Simulation summary

HSE06 gives substitutional F on the O site complexed with substitutional N on the O site (F_O–N_O) in bixbyite indium sesquioxide [Ia-3] (lowest-energy configuration for each charge state) (remark: the supercell may bias an open shell's anisotropy; not checked against measurements) a lowest principal value of the elastic dipole (positive if it expands the crystal) (charge +1, Fermi level at the valence band top) of 3.1 eV, a middle principal value of the elastic dipole (positive if it expands the crystal) (charge +1, Fermi level at the valence band top) of 4.1 eV and a highest principal value of the elastic dipole (positive if it expands the crystal) (charge +1, Fermi level at the valence band top) of 8.2 eV.
HISS gives amorphous InGaZnO4 with one O atom replaced by Cl (site bonds in the undoped host: Ga–O 1.82 Å, Zn–O 2.01 Å, In–O 2.11 Å, EF = E_VBM + Eg, atomic references ½Cl2 and ½O2) (remark: a learned potential made the glass; not checked against measurements; one site in one model; the ion has left its site, so it's more like an interstitial near a neutral vacancy) a formation energy (charge -1) of 2.83 eV.
r²SCAN + Boltzmann transport with a constant mean free path gives Y2Pt [Pnma] (geometry optimized at the r²SCAN level, axis convention b < a < c) (remark: this method missed its lab check; the bands' parts of the mean Hall coefficient nearly cancel, so unequal scattering could change even its sign; so anisotropic that a polycrystal's value can lie far from the mean) an apparent carrier density from the size of the mean Hall coefficient at 295 K of 12.6 ×10²² cm⁻³ and a Hall mobility at 295 K per nm of mean free path of 0.231 cm²/(V s).
PBEsol on r²SCAN+rVV10 geometries gives an unsupported (101) nanosheet comprising 5 cationic layers of t-HfO2 (P42/nmc) (indices for (a, b, c) = (3.6, 3.6, 5.2) Å, 3 HCl(ads) per 45 Å² on each side) (remark: not checked against measurements) an energy of the crystal that it was cut from relative to the bulk monoclinic (P21/c) phase of 134.8 meV per cation.